| formula | space group | case | method | remark | E$_{surf}$ [J/m^2] |
|---|---|---|---|---|---|
| (100)-oriented SrMg$_{2}$O$_{3}$ surface | Immm, no. 71 | 8.3 Å film | r²SCAN+D3(BJ)-ATM | - | 1.7 |
| (100)-oriented Sc$_{6}$CN$_{2}$ surface | C2/m, no. 12 | 13.7 Å film | PET-OMAD-S (machine-learned potential) | - | 1.1 |
| (010)-oriented MgZn$_{4}$Se$_{4}$Te surface | Imm2, no. 44 | 6.1 Å film | LDA | doubtful: it includes the strain energy of another functional's geometry | 0.6 |
| (010)-oriented LiMgCl$_{2}$Br surface | P2$_{1}$/m, no. 11 | 11.3 Å film | r²SCAN+D3(BJ) | - | 0.4 |